First-principles data

compound & system & functional & E$_{vac}$ − E$_{CBM}$ [eV] \\
\hline
lonsdaleite Ge(11$\bar{2}$0) surface & 8.0 Å thick hydrogen-passivated film & rSCAN & 3.2 \\